## Cr4AlTe8(001) surface (F-43m), 16.6 Å slab
HISS results
total magnetic moment per atom: 0.85 μ_B/atom

## NaPb4B3N6 (Im-3m)
r2SCAN meta-GGA results
Hill-averaged Poisson ratio: 0.307
longitudinal wave velocity of the polycrystalline aggregate: 4.194 km s⁻¹
S-wave velocity of the polycrystalline material: 2.212 km s⁻¹
Debye temperature from elastic constants: 295.3 K

## Cs2SnCl4Br2(100) surface (I4/mmm), 7.5 Å slab
r2SCAN meta-GGA results
EA: 4.34 eV

## RhPdBi4 (P4/mmm), (101) surface, 3.9 Å film
HSE12s results
remark: doubtful: the k-mesh, or the interpolation on it, may be too coarse
average DOS within approximately ±0.2 eV of the Fermi level: 0.463 states/eV per atom

## CrWCo10 (Cm)
DFT (PBEsol) results
remark: doubtful: it relaxed to a cell whose proportions differ from the given one's by over 8%
total magnetic moment per atom: 0.78 μ_B/atom

## Y6GaSb2(10-10) surface (P-62m), 21.2 Å slab
r2SCAN meta-GGA results
electron work function: 3.15 eV

## Co3Ni2Si10 (I4/mmm), Zn substituting for Si (site 1 of 3), 5% Zn
DFT (PBEsol) results
average DOS within approximately ±0.4 eV of the Fermi level: 0.279 states/eV per atom

## LaCu2Zn4(101) surface (I4/mmm), 8.0 Å slab
HSE06 hybrid DFT results
average DOS within approximately ±0.2 eV of the Fermi level: 0.450 states/eV per atom